ωB97M-V//ωB97X-D3(BJ) predicts that the HfBr3 + Br channel of gas-phase HfBr4 dissociation (remark: not checked against measurements) has a BDE at 0 K of 4.43 eV. DD-r2SCAN gives a H_i center in β-Si3N4 (N↑ − N↓ equivalent to 1 μB at q = 0 and 0 μB at q = -1, higher-lying local minimum at q = -1) (remark: one charge is never the lowest (negative U); such values missed their lab check) a vertical luminescence energy for conduction-band electron capture, initial defect charge 0 of 1.87 eV, a vertical photoionisation energy for electron release from charge state -1 of 5.72 eV, a vertical emission energy for recombination of a valence band hole with the defect in charge state -1 of 1.23 eV and a vertical photoionization energy for hole emission from charge state 0 of 5.08 eV. RPBE gives titanium at the coincidence interface joining Ru(0001) to β-Si3N4(0001) (one solute atom per 1.58 nm², with Si3N4 strained 2.6% and 2.6% to fit a 25:3 surface-cell match at 30° rotation) (remark: not checked against measurements; an idealized interface, with no sites tried inside the Si3N4) a segregation energy at the most stable site, relative to a substitutional site in bulk Ru (negative = favorable segregation) of -1.12 eV. optB88-vdW//rev-vdW-DF2 predicts that the decomposition of surface-bound HCO to surface-bound CO and hydrogen adatom on Ni(111) (remark: the same calculation in rev-vdW-DF2 missed its lab check) has a forward activation barrier from the adsorbed reactant of 0.25 eV. B3LYP-D4/C-PCM with no outer waters gives [WO3(C2H4NO2)(OH)]²⁻(aq) (distorted octahedral, singlet, ligand bound by 1 amine N and 1 carboxyl O; ligand, in any protonation state: glycinate) an O–H bond length for the most positively charged H of 0.967 angstrom, a ZPE correction of 240.7 kJ mol⁻¹ and a CN(W) of 6. r²SCAN predicts that Pd-segregated Cu(111)/Ru(0001) coincidence interface (area per solute 0.72 nm², surface cell ratio 13:12, relative rotation 16.1°, residual Ru strain -2.7% / -2.7%) (remark: this method missed its lab check; an idealized interface, with no sites tried inside the Ru; the conductor would break within itself first) has a change in ideal work of separation per segregant atom, Rice-Wang thermodynamic model, segregant on the Ru fracture surface (negative if embrittling) of 0.65 eV and a Δ(2γ_int), solute on the Ru fracture surface of 0.14 J m⁻². GGA-PBEsol predicts that wurtzite AlN with Li on 12.5% of the cation sites and Hf on 25% of the cation sites (stress-free, one quasi-random Al30Hf12Li6N48 cell, single domain) (remark: not checked against measurements) has a piezoelectric coefficient e33 of 3.52 C/m2, a piezoelectric coefficient e31 of -0.80 C/m2, a piezoelectric coefficient e15 of -0.19 C/m2 and an effective e31 of a clamped film of -3.91 C/m2. PBEsol on HSE06 geometries predicts that an O vacancy (charge +2; 1.1 Å into the amorphous Al2O3 from the interface at the N face (000-1) of Al0.25Ga0.75N; nearest its centre are Al at 2.1 Å, Al at 2.5 Å and O at 2.5 Å) in a stack of Al2O3 film on the Al0.25Ga0.75N(0001) substrate (remark: atoms' shifts narrowly missed their lab check; one small model of the interface; the glass has partly ordered; includes a wider rearrangement of the stack) has an initial-state N 1s BE shift due to the defect for the atom with the lower of 2 distinct values 2.7 Å from its center of 0.94 eV, an initial-state N 1s core-electron binding energy shift (ΔCEBE) induced by the defect on one atom lying 2.7 Å from its centre, the higher in value of 2 classes at that radius of 1.05 eV, a defect-induced initial-state O 1s core-level shift for one atom 2.7 Å from the defect center of 0.75 eV, a defect-induced ΔEB(O 1s) (initial state, averaged over 2 atoms 3.1 Å from the defect center) of 0.12 eV, a defect-induced initial-state Ga 2p core-level shift for one atom 3.1 Å from the defect center of 0.56 eV and a defect-induced initial-state O 1s core-level shift for one atom 3.2 Å from the defect center of 0.10 eV. HISS gives the O-site N dopant in amorphous InGaZnO (In/Ga/Zn = 10/1/1) (O site with O–In bonds of 2.01, 2.12 and 2.14 Å before defect formation, εF at the CBM, μ = ½E(N2) and ½E(O2)) (remark: a learned potential made the glass; not checked against measurements, and a related check on crystals missed; a single hole may be bound too weakly; one site in one model) an E_form, charge state 0 of 4.82 eV. r2SCAN-D4//PBE0-D3(BJ) gives the gas-phase reaction Ga(OMe)3 → Ga(OMe)2 + OMe (remark: not checked against measurements) a DH_298 (bond dissociation enthalpy) of 329.1 kJ mol⁻¹. rev-vdW-DF2//r2SCAN+rVV10 gives the reaction O-H* + Ru(cymene)(chd) → O-Ru(chd)(cymene·H)* (Ru(cymene)(chd) = (1,3-cyclohexadiene)(p-cymene)ruthenium) at a full inhibitor layer of (dimethylamino)trimethylsilane (bound by SiMe3(NMe2) + H* → SiC3H9* + C2H7N; 2.8 per nm²) on amorphous SiO2 surface with an OH density of 4.1 nm⁻² (slab cell with a surface area of 1.45 nm²) (remark: not checked against measurements; from a constrained structure, not a true saddle; includes a rearrangement of the surface; one patch of a glass that a learned potential made; the slab has a lower form) a transition-state energy relative to the separated reactants of 4.15 eV, a surface reaction barrier starting from the adsorbed state of 4.73 eV and a ΔETS = ETS(with inhibitor) − ETS(without inhibitor), best site on each surface of 3.89 eV. PBE0-D3(BJ) predicts that the gas-phase reaction AlH3(NMe3) + HF → AlH2F(NMe3) + H2 (remark: not checked against measurements; the reactants first form a complex; the barrier from the reactants' complex may be much higher) has a Δ‡H (one step, 298 K, from separated reactants) of -9.6 kJ mol⁻¹ and an entropy of the transition state relative to the separated reactants at 298 K and 1 bar, single step of -135 J/(mol K).